First-principles data

## ScZrNi2Sn2(10-14) (R3m, #160), no spin
r2SCAN results
E_surf: 1.6 J/m^2

## Be15CdSn16P32(112) (P-4, #81)
r2SCAN results
remark: may be polar
E_surf: 1.0 J/m^2

## Hf2Ni3Al5(061) (Cmc21, #36), no spin
r2SCAN results
E_surf: 2.1 J/m^2

## LaC2IO6(22-1) (C2/c, #15)
r2SCAN+rVV10 results
E_surf: 0.5 J/m^2

## Co2Al9(10-2) (P21/c, #14), no spin
r2SCAN results
E_surf: 1.5 J/m^2

## Ag2HgSnTe3S(110) (Cm, #8)
r2SCAN results
E_surf: 0.2 J/m^2

## YHg8Cd7O16 (C2/m), (130) surface
r2SCAN results
E_surf: 0.5 J/m^2

## Zr3Cu4Si4 (Immm), (015) surface
r2SCAN results
E_surf: 1.8 J/m^2

## La4PdCu3 (Pm), (101) surface
LDA results
E_surf: 1.0 J/m^2

## SiO2 (P6222), (11-20) surface
r2SCAN results
E_surf: 1.0 J/m^2
expt.: SiO2 (quartz, P3121): surface energy = 0.76 J/m² (single crystal, (11-20) face, 298 K, double cantilever cleavage)

## HfVAs(001) (I4/mmm, #139)
r2SCAN results
E_surf: 1.8 J/m^2

## LiIrAl2(110) (Fm-3m, #225)
r2SCAN results
E_surf: 1.5 J/m^2

## Mg2CdWO6 (R3), (0001) surface
r2SCAN results
E_surf: 1.1 J/m^2

## ScGeTe4(010) (Cmc21, #36)
r2SCAN+rVV10 results
E_surf: 0.2 J/m^2

## Cu4Au3Al(001) (Immm, #71)
r2SCAN results
E_surf: 1.2 J/m^2

## W4Re(010) (Fmmm, #69)
r2SCAN results
E_surf: 3.4 J/m^2

## Mn4N3(001) (P4/mmm, #123)
r2SCAN results
E_surf: 1.0 J/m^2

## Ni3Sn4(510) (C2/m, #12), no spin
r2SCAN results
E_surf: 1.1 J/m^2

## TiCu2P(118) (I41/amd, #141)
r2SCAN results
E_surf: 1.5 J/m^2

## SrPd6HgBi4(001) (P-1, #2)
r2SCAN results
E_surf: 0.6 J/m^2

## RbGe3NbO9(10-10) (P-6c2, #188)
r2SCAN results
remark: may be polar
E_surf: 1.2 J/m^2

## Sc11GaAl12N24(10-1) (Pm, #6)
r2SCAN results
E_surf: 1.8 J/m^2

## TiNb7(001) (I4/mmm, #139)
LDA results
E_surf: 2.5 J/m^2

## AgSn2As3(001) (Cc, #9)
RPBE results
E_surf: 0.4 J/m^2

## ZrFe3Si2(201) (C2/m, #12)
r2SCAN results
E_surf: 2.0 J/m^2

## Mg2Zn7(01-18) (R-3m, #166)
r2SCAN results
remark: perhaps lowered by a distortion
E_surf: 0.9 J/m^2

## Fe4Rh3(11-20) (R-3m, #166)
r2SCAN results
E_surf: 2.1 J/m^2

## V3Co20B6(111) (Fm-3m, #225)
r2SCAN results
E_surf: 2.6 J/m^2

## Nb5V2(001) (I4/mmm, #139)
PBEsol results
E_surf: 2.6 J/m^2

## Mg4Ti5TaO16(210) (P1, #1)
r2SCAN results
E_surf: 1.4 J/m^2

## dithiobiurea(110) (C2/c, #15)
r2SCAN+rVV10 results
E_surf: 0.2 J/m^2

## SrPdAl6 (P4/mmm), (101) surface
r2SCAN results
E_surf: 1.1 J/m^2